Simulation summary

Crystal & Symmetry & System & Functional & Remark & Result & experimental value \\
\hline
SrNiSi & #129 & - & MS-PBEl & - & mean atomic volume 24 Å^3/atom & - \\
ZnIn$_2$SnAs$_4$ & #121 & - & GGA-PBEsol & without LO-TO splitting & highest optical phonon frequency at Γ 228 cm⁻¹ & - \\
SiBr4 & I-42m & at 4 GPa & HSE06+D3 & - & lattice parameter a 5.194 Å; c-axis lattice parameter 10.04 Å; theoretical density 4.263 g/cm3; nearest-neighbor distance averaged over all atoms 2.173 Å; shortest Br nearest-neighbour distance 2.173 Å; maximum first-shell bond length around bromine 2.173 Å & SiBr4 (phase not stated) at ambient pressure: density 3.292 g/cm³ (194 K, solid) \\
CdHg$_4$Se$_3$Te$_2$ & #44 & +1.6% biaxial strain in the (001) plane & r²SCAN & - & E$_{strained}$ − E$_{unstrained}$ 1.745 meV/atom; average in-plane normal stress (+ tensile, − compressive) 0.553 GPa & - \\
RbNiSe2 & I-4m2 & - & r²SCAN+rVV10 & - & electronic density of states near the Fermi level (within about 0.2 eV) 0.664 states/eV per atom; average Fermi velocity 4.166 10⁵ m/s & - \\
CaPd$_2$PGe & #107 & - & r²SCAN & - & c-axis resistivity–mean free path product 10.11 10⁻¹⁶ Ω m² & - \\
Rb$_2$NaInI$_2$Cl$_2$ & #10 & - & GGA-PBEsol & - & electron band mass 0.61 m_0 & - \\
HfTiNiSi3 & Amm2 & - & MACE-MPA-0 (machine-learned potential) & - & lowest ω$_{opt}$(Γ) (< 0 if imaginary) 101.8 cm⁻¹ & - \\